Simulation summary

Within r2SCAN with HSE06 band edges, a N-for-P substitution in BaAu2P4 [Fddd] (in the growth that favours it most) is found to have a formation energy in the +1 charge state with the Fermi level at the valence band maximum of 1.91 eV and a formation energy in the 0 charge state with the Fermi level at the valence band maximum of 1.60 eV.

Ge on P's site in Sr2AlGeP [P21/m] (in the growth that favours it most) was studied in r2SCAN+rVV10 with HSE06 band edges, where its formation energy in the +1 charge state with the Fermi level at the valence band maximum equals 1.03 eV, its formation energy in the 0 charge state with the Fermi level at the valence band maximum equals 0.89 eV and its formation energy in the -1 charge state with the Fermi level at the valence band maximum equals 1.39 eV.